First-principles data

crystal	symmetry	theory	B0 [GPa]	observed
KCN	Pmmn	DFT (r2SCAN)	18	KCN (NaCl type, Fm-3m): bulk modulus = 14.3 GPa
orthorhombic V3Co4Ge2Si2	Immm	MACE-MPA-0 (machine-learned potential)	178	-